Fe4K2O7 in P-31m, (0001) surface plane, slab: large; learned potential, on a structure that it relaxed and DFT didn't; MLIP adsorption energy of H (MLIP-relaxed structure, no DFT relaxation) -1.51 eV